Within r²SCAN, cubic Ba₂SmSbO₆ in Fm3̄m is found to have a bulk modulus K of 141 GPa. tetragonal LaZnGa₃ in I4mm (spin-orbit: if heavy) was studied in anisotropic Eliashberg theory in r2SCAN, where its anisotropic Migdal–Eliashberg critical temperature Tc (r²SCAN, SOC-corrected where applicable) equals 0.0 K. Within r2SCAN+rVV10, tetragonal AgIn₃As₂Se₂ in P4̄m2 is found to have a G of 19 GPa and an E-modulus of 50 GPa. MnWO4 in P2/c was studied in HSE06, on the structure from r2SCAN+U, of the electrons alone, at long wavelengths, where its birefringence equals 0.144 and its index of refraction equals 2.171. When MnWO4 (P2/c) is measured, the size of the birefringence is 0.13 (hübnerite, single crystal, at 589 nm) and the refractive index is 2.22 (huebnerite, at 589 nm).